Calculated properties

Within OFR2, monoclinic Y₂C₃N₆ [C2/m, #12] is found to have a volume of 12.5 Å³/atom. a (010)-oriented double perovskite NiMnIn₂O₆ surface (5.3-Å-thick slab) was studied in PBEsol+U, where its largest spin moment on one atom equals 3.006 μB. Within SevenNet-l3i5 (machine-learned potential), monoclinic Zn₂Ag₃CuSi₂Te₈ [C2, #5] is found to have a formation energy of -0.19 eV/atom. Within GGA-PBEsol, Y2Sb4O8BrCl [I4/mmm] is found to have a mean electronic relative permittivity of 6.605 and a long-wavelength refractive index (mean over directions) of 2.570. Within HSE, tetragonal CuNb₂Ti [P4mm, #99] (remark: doubtful: it includes the strain energy of another functional's geometry) is found to have a formation energy of 0.07 eV/atom. Within GGA-PBEsol, orthorhombic WTaN₂ [Cmc2₁, #36] is found to have a volume of 10.3 Å³/atom. Magnesium replacing copper in orthorhombic Cu₂GeS₃ [Imm2, #44] (1 in every 10 substituted) was studied in HSE, where its density of states within about 0.4 eV of the Fermi level equals 0.090 states/eV per atom. triclinic Zn₃Mn₃Ba₃Se₈S [P1, #1] (intermediate pair configuration) was studied in r2SCAN+rVV10 (remark: not the ground state), where its computed widest gap near the Fermi level equals 1.347 eV and its computed gap between filled and empty levels equals 1.347 eV. Within HSE, BaCaF2 [R-3m] is found to have a computed band gap of 0.00 eV. a (0001)-oriented trigonal SnTe₂ surface [P3̄m1, #164] (11.3-Å-thick slab) was studied in HSE (remark: doubtful: it includes the strain energy of another functional's geometry), where its surface energy equals 0.00 J/m2. Within HISS+SOC, a (001)-oriented cubic AgS₂ surface [Pa3̄, #205] (9.2-Å-thick slab) is found to have a work function of 5.75 eV. Within GAM, a neutral palladium antisite on the zinc site (next to 1 Pd, 9 Zn and 2 Zr) in triclinic Zn₁₁PdZr [P1̄, #2] (26-atom host supercell) is found to have a density of states within about 0.4 eV of the Fermi level of 0.343 states/eV per atom.